crystal & space group & case & functional & result \\
\hline
Ti3Pt25 & P2/m, monoclinic & - & r2SCAN meta-GGA & formation enthalpy -0.43 eV atom⁻¹ \\
Zn2TaN3 & Cmc2_1, orthorhombic & - & r2SCAN+rVV10 & formation enthalpy -0.72 eV atom⁻¹ \\
Ag15InAl16Se24S8 & P1 & - & HSEsol & density 4.81 g cm⁻³; decomposition energy ΔE_d (compound minus competing phases) 30 meV atom⁻¹ \\
Cs2PtTe2 & C2/m, monoclinic & - & the study of doping limits (r2SCAN+rVV10, against HSE06's band edges) & E_pin(p-type) − E_VBM -1.07 eV; E_C − E_F at the n-type doping limit 0.05 eV \\
TlSe-type InGaSe2 & - & - & r2SCAN+rVV10 & density 5.62 g cm⁻³; decomposition energy ΔE_d (compound minus competing phases) 86 meV atom⁻¹; cohesion energy 3.35 eV atom⁻¹ \\
Sr3Bi2O & Cmcm & (130) surface & r2SCAN+rVV10 & surface energy 0.60 J/m^2 \\
BaMgI4 & I41/a & - & HSE06 hybrid DFT & calculated minimum direct band gap 4.54 eV; calculated band-gap energy (incl. SOC) 4.16 eV \\
Rb2SeS4 & C2, monoclinic & - & HSE06+D3 & total magnetic moment per atom 0.00 μB per atom \\
(10-17)-oriented TlInO2 surface & R-3m, rhombohedral & - & r2SCAN meta-GGA & surface energy 0.32 J/m^2 \\
Ni2GeAs & P-6m2, hexagonal & - & DFT-LDA & incompressibility 171 GPa \\
SrMg2As2 & P-3m1, trigonal & - & HSE06 hybrid DFT & valence band complexity factor N_v*K* from HSE06 1.6; smallest eigenvalue of the HSE06 hole effective mass tensor 0.58 m_0; m_h* in the heaviest direction (HSE06) 0.61 m_0; smallest HSE06 direct gap between the top two valence bands near the band edge 0.01 eV; assured N_v*K* for holes (HSE06) 1.6; assured HSE06 hole DOS effective mass 0.81 m_0 \\
SrCdO2 & R-3m, rhombohedral & - & HSE06 hybrid DFT & calculated VBM–CBM gap 3.31 eV \\
LuNiGa4 & Cmcm, orthorhombic & - & r2SCAN meta-GGA & modulus of rigidity (G) 53 GPa; Young modulus 136 GPa \\
Ba6Ir5Te16 & C2/m & - & r2SCAN meta-GGA & density 7.08 g cm⁻³; decomposition energy ΔE_d (compound minus competing phases) 111 meV atom⁻¹; cohesion energy 4.14 eV atom⁻¹; electronic density of states at the Fermi level N(E_F) 0.43 per eV per atom \\
Sr3Ga3Ge2TaO14 & P321 & - & a fit to the RPA's screening (on r2SCAN's bands) & range-separation parameter 1.39 Å⁻¹ \\
Ta4MnAl7 & R-3m, rhombohedral & - & r2SCAN meta-GGA & √⟨v_F²⟩ 3.62 10⁵ m/s; plasma energy along the a direction 2.83 eV; plasma frequency along the b axis 2.83 eV; plasma frequency ω_p along c 2.03 eV \\